With harmonic transition-state theory on optB88-vdW//rev-vdW-DF2, we obtain for CH3C(CH)(CH2)NH2(a) → CH3C(C)(CH2)NH2(a) + H(a) on the Pt(111) facet (remark: the same calculation in rev-vdW-DF2 missed its lab check on barriers) a log10 of the forward rate constant in s⁻¹ at 200 °C of 5.7, a log10 of the forward rate constant in s⁻¹ at 300 °C of 7.1, a log10 of the forward rate constant in s⁻¹ at 400 °C of 8.1 and a log10 of the reverse reaction rate per site in s⁻¹ at unit coverages and 300 °C of 6.7.